formula; space group; case; method; remark; ideal shear strength τ_max (first peak of true stress vs. strain) [GPa]
cubic copper (Cu); Fm-3m; under (110)[001] shear, all other stress components relaxed; RPBE; "the same calculation in r2SCAN missed its lab check; in r2SCAN an instability sets in before the peak"; 13.0
hexagonal gallium nitride (GaN); P63mc; wurtzite, (11-22)[11-2-3] shear, all other stress components relaxed; DFT (PBEsol); the same calculation in r2SCAN missed its lab check; 20.9